Calculated properties

DFT (r2SCAN) predicts that Sn2Ge8Se5STe4 (space group Amm2, no. 38) (remark: doubtful: the cell and its end members may not have kept one structure) has an energy of mixing from SnGe4Se3Te2 and SnGe4S3Te2 in the I4mm structure of -4.396 meV/atom.

DFT-PBEsol predicts that Sn2Ge8Se3S3Te4 (space group Amm2, no. 38) (remark: doubtful: the cell and its end members may not have kept one structure) has an energy of mixing from SnGe4Se3Te2 and SnGe4S3Te2 in the I4mm structure of 3.114 meV/atom.